We ran r²SCAN on the (100) face of tetragonal W2CoB2 in No. 127 (non-spin-polarized) and found that its work function is 4.71 eV. When Nb6Mn6BeGeSi2As2 in P3 (double counting: fixed, bands: r2scan, kelvin: 600) is calculated with r2SCAN+DMFT at 600 K with a fixed double counting, the magnetic ions' share of the states at the poorer edge of the gap by DMFT, taken as 0 if there is no gap or a wide band sets it is 0.00 %. We ran r²SCAN on the (211) face of tetragonal VW4Si3 in No. 140 and found that its work function is 4.57 eV. When orthorhombic Sr4BiSbTe in No. 24 (light: sun, lifetime: 1, gap: HSE06, bands: semilocal) is calculated with AMSET (on r2SCAN's bands), the mobility of electrons in the cell is 6.4 cm²/(V s) and the mobility of holes in the cell is 53.3 cm²/(V s). We ran optB86b-vdW on triclinic SbBr4Cl5 in No. 2 and found that its volume is 32.3 Å³ per atom. When rhombohedral Nb7S9 in No. 146 is calculated with r2SCAN+rVV10, the volume is 17.2 Å³ per atom. When trigonal TeS2 in No. 164 is calculated with r2SCAN+D4, the calculated band gap is 0.40 eV. When CaIn2 in Imma is calculated with r²SCAN, the shear modulus is 19 GPa and the Young's modulus is 51 GPa. When cubic TiO2 in No. 224 is calculated with r²SCAN, the calculated least direct gap is 3.33 eV. In the lab, TiO2 (anatase, I41/amd) shows a smallest direct gap of 3.5 eV. When monoclinic Mn2VO5 in No. 15 is calculated with HSE, the volume is 12.2 Å³ per atom. When trigonal Ta2PtSn3 in No. 156 is calculated with r²SCAN, the net moment is 0.00 μB per atom. When monoclinic CoInSn2 in No. 8 is calculated with r²SCAN, the net moment is 0.00 μB per atom.